Calculated properties

Calculations on AlRh4Nb (space group #216) with HSE06 yield a lowest optical phonon at the zone centre (negative if imaginary) of -145.7 cm⁻¹. With r²SCAN, we obtain for Ta3W3Ti2 (space group Immm) (at 12 GPa) a longest distance from Ti to its first shell of neighbours of 3.241 Å and a change in volume of -5.124 %. With PBEsol, we obtain for ZnCuSrAs2 (space group #119) a density of states within about 0.2 eV of the Fermi level of 0.344 states/eV per atom. Calculations on MoRuCo4 (space group F-43m) with PET-OMat-S (machine-learned potential) (remark: without LO-TO splitting) yield a highest zone-center phonon frequency of 400 cm-1.